First-principles data

rev-vdW-DF2 predicts that adsorbed atomic H on Al-terminated Al3Ti(110) precovered with 17.9 × 10¹⁴ Ti atoms/cm² (lateral cell area: 1.4 nm²) (remark: the surface itself rearranges; the program warned about an electronic state) has a minimum bond length from adsorbed-species hydrogen to surface titanium of 1.95 Å.